First-principles data

At the DFT-PBEsol level, CrAuS2 (R-3m, No. 166) (-1% biaxial strain in the (10-10) plane) shows a highest Gamma-point phonon wavenumber of the calculated cell of 437.2 cm⁻¹, a largest single-site spin moment (m_max) of 2.660 Bohr magnetons, an E_strained − E_unstrained of 2.683 meV/atom and an average in-plane stress (tensile positive) of -2.366 GPa.

At the DFT-r2SCAN level, TiPtAl2 (P4/mmm) shows a resistivity ρ at 300 K of 22.0 μΩ cm.